DFT results

## Ba2Eu3Ge7 (P-62m)
PBE+U results
E<sub>form</sub>: -0.58 eV per atom

## ZnCdV<sub>2</sub>O<sub>7</sub> (C2), ordering with C2 symmetry, 33% of pairs unlike
DFT (PBEsol) results
total energy minus that of the C2 configuration in which 100% of pairs are unlike: 11.58 meV atom⁻¹

## Cd<sub>2</sub>SSe (P3m1), (0001) in-plane biaxial strain of +0.5%
PET-OMat-S+D3(BJ) (machine-learned potential) results
ΔE vs. the undeformed cell: 0.388 meV atom⁻¹
average in-plane stress (tensile positive): 0.444 GPa

## D022 NbAl<sub>3</sub>
DFT (r2SCAN) results
lowest optical-branch frequency at the BZ center (negative for an imaginary mode): 175.1 cm⁻¹

## calcite-type InBO<sub>3</sub>
DFT (PBEsol) results
C<sub>33</sub>: 185.3 GPa
C<sub>44</sub>: 67.86 GPa
polycrystalline Poisson's ratio ν (Hill average): 0.311
longitudinal sound speed in the polycrystalline material: 6.910 km s⁻¹
transverse sound velocity v<sub>t</sub> of the polycrystalline aggregate: 3.622 km s⁻¹
Debye temperature from elastic wave velocities: 550.5 K

## SnGeSi<sub>4</sub>N<sub>8</sub> (R3m)
PET-MAD-S 1.6 (machine-learned potential) results
G<sub>H</sub>: 209.2 GPa
aggregate Young's modulus Y (VRH): 494.9 GPa
C<sub>11</sub>: 564.1 GPa
C<sub>12</sub>: 125.0 GPa
C<sub>13</sub>: 88.82 GPa
C<sub>33</sub>: 609.1 GPa

## Ba<sub>2</sub>SbTaO<sub>6</sub> (Fm-3m), pressure: 5 GPa
HSEsol results
theoretical bandgap: 2.37 eV

## MgHgS<sub>2</sub> (R3m)
DFT (LDA) results
theoretical bandgap: 0.68 eV

## MoPF (P-6m2)
DFT (r2SCAN) results
density of electronic states g(E) within roughly 0.2 eV on either side of the Fermi level: 0.783 states/eV per atom
near-E<sub>F</sub> spin polarization: 35.37 %
maximum spin magnetic moment on a single atom: 0.296 μ_B

## Ba<sub>2</sub>ScTaO<sub>6</sub> (Pmm2), (010) in-plane biaxial strain of -1%
MACE-MPA-0 (machine-learned potential) results
ΔE vs. the undeformed cell: 2.723 meV atom⁻¹
average in-plane stress (tensile positive): -2.630 GPa

## In<sub>2</sub>Al<sub>3</sub>As<sub>5</sub> (R3m), (0001) in-plane biaxial strain of +3%
DFT (LDA) results
electron band mass: 0.04 m₀

## In<sub>2</sub>Al<sub>3</sub>P<sub>2</sub>As<sub>3</sub> (Cm)
PBE+D3(BJ) results
theoretical bandgap: 1.07 eV